* CuAu-type GaInAs2, +1% strain applied along the [001] axis: DFT (PBEsol) elastic strain energy 0.451 meV/atom, applied uniaxial stress (σ > 0 for tension) 0.622 GPa
* Al2InAsP2 [No. 156]: DFT (r2SCAN) volume 23.0 A^3/atom
* AlGeP [No. 156]: DFT-LDA frequency of the lowest Γ-point optical mode (negative values denote imaginary frequencies) 72.61 cm⁻¹
* Ti2AuH2 [I4/mmm]: DFT (r2SCAN) frequency of the lowest Γ-point optical mode (negative values denote imaginary frequencies) 133.3 cm⁻¹
* LaMnSbO6 [P312], -3% biaxial strain in the (10-10) plane, other dimensions held: DFT (r2SCAN) frequency of the lowest Γ-point optical mode (negative values denote imaginary frequencies) 110.9 cm⁻¹
* Na2CdSTe [P3m1], +1.12% shear strain between [1-100] and [0001]: WC theoretical Eg^dir 1.229 eV
* Ga3CuAs2Te2 [No. 115]: GAM (remark: without LO-TO splitting) ω_max(Γ) 235 cm⁻¹
* Zn2YGe2 [No. 164]: MACE-MPA-0 (machine-learned potential) (remark: without LO-TO splitting) ω_max(Γ) 186 cm⁻¹
* Zn3SO2 [No. 6]: SCAN theoretical band-gap energy 0.65 eV
* AgAlB4 [Immm]: hybrid DFT (HSE06) DOS near EF (about ±0.2 eV) 0.143 states/eV per atom
* Sn3MgO4 [No. 63]: DFT (PBEsol) heat of formation -1.40 eV/atom
* PbSn2SiO8 [No. 44], fixed Sn2GeSiO8 cell: DFT (PBEsol) theoretical Eg^dir 1.510 eV